Computed values

r2SCAN meta-GGA run on LiRhGe (P4/nmm) finished: volume = 17 Å³/atom